| Crystal | Symmetry | System | Method | Remark | Lowest optical phonon frequency at Γ (imaginary shown as negative) [cm^-1] |
|---|---|---|---|---|---|
| hafnium titanium nitride HfTi2N2 | No. 71 | under 5 GPa pressure | HISS | - | 160.3 |
| MnFe intermetallic | No. 65 | - | r2SCAN | doubtful: it relaxed to a cell whose proportions differ from the given one's by over 8% | 133.9 |
| SnSi7 | Cm | +0.8% biaxial strain in the (001) plane | HSE06 | - | 80.01 |
| Na2In2TeSe3 | C2 | on the lattice of Ag2In2TeSe3 | HSE06 | - | 26.06 |
| tungsten niobium carbide WNb3C3 | No. 160 | - | MACE-MPA-0 (machine-learned potential) | - | 65.98 |
| Mg2PdO4 | Cmmm | - | SevenNet-l3i5 (machine-learned potential) | - | 135.2 |
| hexagonal cesium magnesium chloride | - | - | HSE06 | - | 32.37 |
| Hg2Zn4S5Se | No. 160 | ε_biax = -1% in the (0001) plane | PBEsol | - | 21.59 |
| Ti2CO | I41/amd | - | HISS | - | 244.0 |
| A15 V3Au | Pm-3n | - | PET-MAD-S 1.6 (machine-learned potential) | - | 77.72 |
| NbNi2 intermetallic | No. 71 | ε_biax = +2.4% in the (001) plane | r2SCAN | - | 158.1 |
| 9R-BaRuO3 | R-3m | +3.6% shear strain between [1-100] and [11-20] | r2SCAN | - | 69.74 |
| N2S3O | No. 9 | under 8 GPa pressure | rVV10 | - | 84.24 |
| InGa2AlP2As2 | No. 8 | - | PBEsol | - | 51.58 |
| GeSb2S4 | No. 166 | ε_biax = -2% in the (0001) plane | r2SCAN+rVV10 | - | 41.68 |
| titanium telluride Ti5Te | No. 65 | under 16 GPa pressure | PBEsol | - | -72.09 |